Computed values

Crystal  Space group  System  Functional  Remark  Result
rhombohedral BaPtAl2  R3m, #160  (11-20)-oriented surface, 6.5 Å thin film  r²SCAN  -  work function 3.00 eV
Zr2ZnPd8Ag  I4mm  middle pair  PBEsol  doubtful: the result may have an error that comes from the set-up or the analysis  interaction energy of the pair (negative for attraction) -0.909 eV